Computed values

crystal; space group; case; theory; remark; result
ScNb2B6; P6/mmm; (10-10) surface, 13.9 Å film; r2SCAN+D3(BJ); -; workfunction 4.91 eV
Hf7ZrN8; P-1; O substituting for N (site 3 of 4), 1 in 16; r2SCAN meta-GGA; -; density of electronic states g(E) within roughly 0.4 eV on either side of the Fermi level 0.298 states/eV per atom
tetragonal Zr-Ti-Sn compound ZrTiSn; I4/mmm, tetragonal; (100) surface plane, 4.0 Å thick film; HSE06 hybrid DFT; doubtful; max. atomic spin moment m_s 1.198 Bohr magnetons
monoclinic Cs3Y3Zn3BiSe8; Cm, monoclinic; mid pair; SOGGA; doubtful: it includes the strain energy of another functional's geometry; pair interaction energy E_int (negative values indicate attraction) -0.153 eV
triclinic ordered GaP0.75Sb0.25; P1, triclinic; Sn dopant on a Sb site (Sn_Sb), sublattice concentration 1/4; HSE06 hybrid DFT; -; substitution energy 1.11 eV
MgAg3Ga3; R-3; (10-11) surface, 12.2 Å film; HSE06 hybrid DFT; -; workfunction 4.11 eV
tetragonal potassium manganese antimonide (KMnSb); P4/nmm, tetragonal; (100) surface plane, 11.4 Å thick film; SCAN+rVV10; not the ground state; "density of electronic states g(E) within roughly 0.2 eV on either side of the Fermi level 0.539 states/eV per atom; electron spin polarization in an energy window around E_F -33.23 %; max. atomic spin moment m_s 4.203 Bohr magnetons"
orthorhombic ordered Hf0.5Zr1.5N; Amm2, orthorhombic; (010) surface plane, 7.6 Å thick film; r2SCAN meta-GGA; -; surface formation energy 2.20 J m⁻²